[DFT (r2SCAN)] hexagonal ZrSnS2 (P63/mmc, hexagonal): D_calc = 4.73 g/cc, signed distance to the hull of all other phases (positive above) = 111 meV atom⁻¹, cohesion energy = 4.95 eV atom⁻¹, density of states at the Fermi level = 0.50 per eV per atom